First-principles data

formula; space group; method; result
Cs2KYbBr6; Fm-3m; r2SCAN+rVV10; "main component V_zz of the EFG tensor at Cs -0.138 ×10²¹ V/m²; η of the EFG at Cs 0.00; magnitude of the Cs quadrupole coupling constant 0.011 MHz; highest NQR transition frequency for Cs 0.002 MHz; main component V_zz of the EFG tensor at K 0.014 ×10²¹ V/m²; η of the EFG at K 0.00"
Sr3Ag2In4; C2/m; DFT-r2SCAN; "main component V_zz of the EFG tensor at Ag 14.1 ×10²¹ V/m²; η of the EFG at Ag 0.03"
CsGdBeF6; P2_1/m; DFT-r2SCAN; "main component V_zz of the EFG tensor at Cs 2.12 ×10²¹ V/m²; η of the EFG at Cs 0.13; magnitude of the Cs quadrupole coupling constant 0.176 MHz; highest NQR transition frequency for Cs 0.038 MHz; main component V_zz of the EFG tensor at Gd 7.45 ×10²¹ V/m²; η of the EFG at Gd 0.84"
BaSc2Se4; Pnma; r2SCAN+rVV10; "main component V_zz of the EFG tensor at Ba 5.72 ×10²¹ V/m²; η of the EFG at Ba 0.37; magnitude of the Ba quadrupole coupling constant 32.7 MHz; highest NQR transition frequency for Ba 16.7 MHz"
AuSbS2; R-3m; r2SCAN+rVV10; "main component V_zz of the EFG tensor at Sb 1.37 ×10²¹ V/m²; η of the EFG at Sb 0.00; magnitude of the Sb quadrupole coupling constant 18.0 MHz; highest NQR transition frequency for Sb 5.40 MHz; main component V_zz of the EFG tensor at S 4.21 ×10²¹ V/m²; η of the EFG at S 0.00"
CaAg4In; F-43m; DFT-r2SCAN; "main component V_zz of the EFG tensor at Ca 0.00 ×10²¹ V/m²; main component V_zz of the EFG tensor at Ag -8.25 ×10²¹ V/m²; η of the EFG at Ag 0.00; main component V_zz of the EFG tensor at In 0.00 ×10²¹ V/m²"
Mg3Au2Zn2P4; P-3m1; DFT-r2SCAN; "main component V_zz of the EFG tensor at Zn -0.80 ×10²¹ V/m²; η of the EFG at Zn 0.00; magnitude of the Zn quadrupole coupling constant 2.35 MHz; highest NQR transition frequency for Zn 0.704 MHz"
Sr12Ca3Mg; P4/mmm; DFT-r2SCAN; "main component V_zz of the EFG tensor at Mg 0.47 ×10²¹ V/m²; η of the EFG at Mg 0.00; magnitude of the Mg quadrupole coupling constant 2.28 MHz; highest NQR transition frequency for Mg 0.684 MHz"